Compound & Space group & Case & Method & Result \\
\hline
monoclinic HfSnS2Se2 & P2/m & 2D form, 2 layers & PBE+D3(BJ) & mean NN distance 2.608 Å; geometric thickness (center to center of the outermost atoms) 9.219 Å; mean spacing of neighbouring layers 5.978 Å \\
hexagonal BaCuP & P6_3/mmc & (11-20)-oriented surface, 8.5 Å film & PBE & mean NN distance 2.569 Å; distance between the top and bottom atomic planes of the slab 6.654 Å; shortest interatomic distance d_min 2.250 Å \\
TiAl & - & slab cut parallel to the (110) plane, about 10 Å thick ({100} on the underlying cubic axes), with Si for the outermost Al & PBE & mean NN distance 2.754 Å; geometric thickness (center to center of the outermost atoms) 7.942 Å; nearest-neighbour separation between a substitutional atom and the host film 2.701 Å \\
NaFeAs & - & slab cut parallel to the (100) plane, about 8 Å thick (on the ordered crystal's own axes), with Sn for the outermost As & PBE & mean NN distance 2.577 Å; geometric thickness (center to center of the outermost atoms) 6.912 Å; nearest-neighbour separation between a substitutional atom and the host film 2.549 Å \\